DFT results

1. FeCo2PdN (space group P4/mmm), +1.12% shear strain between [110] and [001]: MACE-MPA-0 (machine-learned potential) energy relative to the unstrained cell 0.416 meV/atom, shear stress 1.075 GPa
2. YHfNbO6 (space group P-31c): PBEsol formation energy -3.26 eV per atom
3. AlN, ε_biax = -2.4% in the (11-20) plane, all other strains zero: HSE06 theoretical band gap 6.03 eV; vs observed: unstrained AlN (wurtzite, P63mc): band gap = 6.2 eV (298 K)
4. LaScGa2 (space group P4/mmm), -0.5% [001] uniaxial strain: r2SCAN theoretical band gap 0.00 eV
5. ZrTi2S3Se3 (space group P3m1): rVV10 density of states within about 0.2 eV of the Fermi level 0.194 states/eV per atom, shear modulus (Hill average) 23.11 GPa, Young's modulus (Hill average) 57.64 GPa, elastic constant C11 114.7 GPa, elastic constant C12 27.61 GPa, elastic constant C13 14.34 GPa
6. ZrTe (space group P4/nmm), (001) biaxial strain, ε = +1.2%: optB88-vdW lowest optical phonon at the zone centre (negative if imaginary) 52.65 cm⁻¹
7. AuGa5 (space group P-62m): LDA volume 17.2 Å³ per atom
8. NbTe2H (space group R3m): HSE06+D3(BJ) theoretical band gap 1.15 eV